First-principles data

Q: What does DFT (PBEsol) give for As₃Sc₄Se [Cmmm, orthorhombic]?
A: The ΔEf is -1.5 eV/atom.

Task: estimate the rVV10 result for Bi₂MgTe₄ [R-3m, rhombohedral] (under +2.4% shear between [0001] and [1-100]) (remark: without LO-TO splitting).
Answer: maximum zone-center phonon frequency (no LO-TO splitting) 195 cm^-1

Task: estimate the vdW-DF3-opt1 result for In₂Se₄Zn [P-42m, tetragonal] (under biaxial strain of +1% in the (001) plane).
Answer: strain energy 0.658 meV atom⁻¹ and average in-plane stress (σxx + σyy)/2 (tensile > 0) 0.474 GPa

Task: estimate the r2SCAN meta-GGA result for B₄Nb₃ [Immm, orthorhombic].
Answer: DOS near EF (about ±0.2 eV) 0.283 states/eV per atom

Q: What does DFT (PBEsol) give for As₄KRb₃Sr₄ [I4mm, tetragonal] (remark: doubtful)?
A: The direction-averaged optical dielectric constant is 6.157 and the directionally averaged long-wavelength refractive index is 2.481.

Q: What does DFT (PBEsol) give for Cd₂Fe₃Si [R-3m, rhombohedral]?
A: The DOS near EF (about ±0.2 eV) is 0.740 states/eV per atom, the spin polarization near EF is -50.81 %, the Voigt–Reuss–Hill shear modulus is 73.94 GPa, the modulus of elasticity (Hill average) is 189.7 GPa, the elastic constant C11 is 240.1 GPa and the elastic constant C12 is 96.30 GPa.

Q: What does AM05 give for Pd6GeSi2 [P-6]?
A: The computed band gap Eg is 0.0 eV.

Q: What does HSE06 hybrid DFT give for Al₂CrZn [I-4m2, tetragonal] (in the unit cell of WZnAl₂)?
A: The net magnetization is 0.7 Bohr magnetons per atom.